First-principles data

ZrScCo₄Al₂ intermetallic (P4/mmm); r2SCAN; bulk modulus: 144 GPa
Fe₄Pt₃Pd₂ intermetallic (C2/m), (001) surface plane, film thickness 7.7 Å; r²SCAN+rVV10; net moment: 1.7 μB/atom
gold indium antimonide (Au₆In₃Sb₂) (P2₁/c), (010) surface plane, film thickness 11.3 Å; HSE06; work function: 4.4 eV
AgPb2ClBr4 (C2/m), Bi substituting for Pb, 1 in 6; LAK (remark: doubtful: it includes the strain energy of another functional's geometry); substitution energy: 2.0 eV
Ta₂Nb₃Pt intermetallic (Cmmm); MACE-MPA-0 (machine-learned potential) (remark: doubtful: the cell and its end members may not have kept one structure); energy of mixing from Nb5Pt and Ta5Pt in the Cmmm structure: 19.91 meV/atom
Ag2CdGeSe3Te (Cm); HISS; calculated band gap: 1.0 eV
FeCo₂Ni₂ intermetallic (R-3m), (10-11) surface plane, film thickness 6.4 Å; r2SCAN; surface energy: 2.6 J/m2
sodium cadmium arsenide (NaCdAs) (Pnma), (001) surface plane, film thickness 4.0 Å; SG4; calculated band gap: 0.7 eV
CaPtAl₂ intermetallic (R3m), (11-20) surface plane, film thickness 10.8 Å; HSE06; calculated band gap: 0.0 eV
scandium gold germanide (Sc₄Au₃Ge) (R-3m), (10-10) surface plane, film thickness 5.5 Å; r²SCAN+SOC; work function: 3.6 eV
InAl₃PAs₃(11-20) slab (R3m), film thickness 10.1 Å; PET-OMAD-S (machine-learned potential); surface energy: 0.8 J/m2
Ge₈Si₅C₃ (Cm); r2SCAN; density of states within about 0.4 eV of the Fermi level: 0.096 states/eV per atom
MnAu₂Sn₆ intermetallic (Immm), (001) surface plane, film thickness 14.3 Å; HSE06 (remark: doubtful); work function: 4.4 eV
Sc₄Cu₄Al₄In₃Sn (Immm); PBEsol; bulk modulus: 92 GPa
lanthanum nickel aluminum germanide (La₂Ni₃AlGe₄) (P-4m2); HSE06; energy of formation: -0.8 eV/atom
Fe₇Ga₃ intermetallic (C2/m), (110) surface plane, film thickness 10.5 Å; HSE06; density of states within about 0.2 eV of the Fermi level: 0.318 states/eV per atom; largest spin moment on one atom: 3.201 μB
KICl₂ (potassium dichloroiodate) (C2/c), neutral vacant iodine site (Va_I), supercell of 32 atoms; HSE06; calculated widest gap near the Fermi level: 3.100 eV; calculated gap between filled and empty levels: 0.067 eV; largest spin moment on one atom: 0.135 μB
UAgCu₄ intermetallic (F-43m), indium-on-silver substitution (In_Ag), 25% In substitution; HSE06 (remark: not the ground state); density of states within about 0.4 eV of the Fermi level: 0.422 states/eV per atom; spin polarisation near the Fermi level: 8.97 %; net spin moment of the cell: 12.43 μB; largest spin moment on one atom: 2.611 μB
Zn₃GeSb₄ (I-42m), neutral interstitial zinc (Znᵢ), 32 atoms per supercell, pure elements as reference; PET-OMAD-S (machine-learned potential); defect formation energy: -0.2 eV
AgHS (Aem2), isolated sheet, 1-layer-thick film; HSE06+D3; mean electron mass: 0.49 m_e
RhPt₄Al₅ intermetallic (P4/m), neutral nitrogen at an interstitial site (Nᵢ), 30 atoms per supercell, pure elements as reference; r2SCAN; defect formation energy: 1.3 eV
AlB2-type scandium diboride, manganese-on-scandium substitution (Mn_Sc), 1/8 substitution; r2SCAN; lattice constant a: 3.118 Å; lattice constant c: 3.490 Å; mean distance from the doped site to its 12 nearest neighbours: 2.488 Å; change in volume per atom: -2.538 %
MgLaPd2Ge2 (P-3m1); r2SCAN; density of states within about 0.2 eV of the Fermi level: 0.500 states/eV per atom
tantalum chromium selenide (Ta₂CrSe₆) (C2/m); rVV10; net moment: 0.3 μB/atom
HfSn2S4Se2 (C2/m), sheet, 2 layers; r²SCAN+D3(BJ); electron affinity: 5.5 eV
β-sodium azide(10-10) slab, film thickness 5.3 Å; LAK; calculated band gap: 2.4 eV
chalcopyrite CdSiSb₂(110) slab, film thickness 4.5 Å; HISS; electron affinity: 4.3 eV
Pt₇Cu intermetallic (Fm-3m), hafnium-on-copper substitution (Hf_Cu), 1/4 substitution; r2SCAN (remark: doubtful); density of states within about 0.4 eV of the Fermi level: 1.030 states/eV per atom
yttrium platinum germanide (YPt₂Ge) (Pnma); MACE-MPA-0 (machine-learned potential); volume: 18 Å³/atom
cadmium bismuth selenide (Cd₇BiSe₈) (P-4m2), far configuration; HSE06; calculated widest gap near the Fermi level: 1.391 eV; calculated gap between filled and empty levels: 0.000 eV
zirconium tin sulfide (ZrSn₃S₈) (P3m1), indium-on-tin substitution (In_Sn) (site 1 of 3), 1/9 substitution; rVV10; calculated widest gap near the Fermi level: 0.629 eV; calculated gap between filled and empty levels: 0.000 eV
Ta4AlGe (P4/mcc), Nb substituting for Ta, 1 in 16; LDA; density of states within about 0.4 eV of the Fermi level: 0.630 states/eV per atom